Formula; System; Method; Remark; Lower bound on log10(r_uptake on Ru(0001) / r_uptake on Al₂O₃) at 150 °C; Upper estimate of log10 of the uptake rate on Ru(0001) relative to Al₂O₃ at 150 °C
clean (0001) surface of ruthenium in comparison with amorphous Al₂O₃ bearing 7.2 OH per square nanometer; "initial uptake of tricarbonyl(trimethylenemethane)ruthenium after the inhibitor bis(dimethylamino)dimethylsilane (100 Pa; a full layer wherever it stays), under 10 Pa of precursor"; transition-state theory on optB88-vdW//r²SCAN+rVV10 (no better than guessing on published processes); "r2SCAN+rVV10 missed its lab check on sticking probabilities; first steps on ideal surfaces, not a film's selectivity; one patch of a glass that a learned potential made; the limits are for a further step that takes 1 s or no time; the slab has a lower form; this approach missed its lab check on selectivity; uptake on Ru(0001) may be too high"; 3.5; 9.6